a Si dangling bond (backed by three O) with added O near the interface of SiO2 on Si(001) (3.1 Å into the amorphous SiO2 from interface 1) was studied in DFT-HSE06 (remark: one site in one model; the site was built around H, so may be tight; a lower structure may be missing; the defect moves or rebonds away from this site; not checked against measurements), where its passivation reaction energy (negative if exothermic) exchanging atoms with O2 molecules (Fermi level at mid-gap of Si) equals -3.82 eV and its passivation reaction energy (negative if exothermic) from H2O, releasing H2 (Fermi level at mid-gap of Si) equals -1.20 eV.